DFT results

1. RbBaSrO6Cl (space group R3m): GGA-PBEsol bulk modulus B 59 GPa
2. monoclinic Mg2Cd2Zn2TeSe5 (space group Pm): GGA-PBEsol bulk modulus B 50 GPa
3. NbAl3 (space group P4/mmm): PET-OMAD-S (machine-learned potential) bulk modulus B 105 GPa
4. monoclinic Ba2Au2Ag2Sn3Ge (space group C2): GGA-PBEsol bulk modulus B 64 GPa
5. CuC2N3 (space group Cmcm): optB88-vdW bulk modulus B 21 GPa
6. SrPbCu2P2 (space group P-3m1): HSE bulk modulus B 72 GPa
7. hexagonal Hf4InSnN2 (space group P-6m2): GGA-PBEsol bulk modulus B 160 GPa
8. Hf4CuN2S (space group P-6m2): GGA-PBEsol bulk modulus B 185 GPa
9. orthorhombic LaYRu2Ge2Si4 (space group Amm2): PET-OMat-S (machine-learned potential) bulk modulus B 107 GPa
10. orthorhombic BaCa2Zn2 (space group Cmmm): r²SCAN bulk modulus B 22 GPa
11. tetragonal Ti3FeAl4 (space group P4/mmm): GGA-PBEsol bulk modulus B 131 GPa
12. cubic Cu7Ag (space group Fm-3m): HSE12s bulk modulus B 110 GPa